Formula; Space group; Functional; Remark; ΔH_mix relative to Hf2ZrN3 (C2/m) and Hf2ZrC3 (C2/m) [meV atom⁻¹]
Hf2ZrC2N; C2/m; LAK; doubtful: it includes the strain energy of another functional's geometry; -79.12